Computed values

formula	case	functional	shortest bond from adsorbate Co to surface Si [Å]	shortest bond from adsorbate Co to surface Co [Å]	shortest bond from adsorbate C to surface Co [Å]	longest Co-C bond length within the adsorbate [Å]	longest C-C bond length within the adsorbate [Å]	longest C-O bond length within the adsorbate [Å]
CoCp(CO)2 adsorbed on Co/Si-terminated CoSi(100) precovered with 5.1 I per nm²	1.56 nm² of surface per periodic cell	rev-vdW-DF2	2.45	2.57	1.82	2.15	1.45	1.18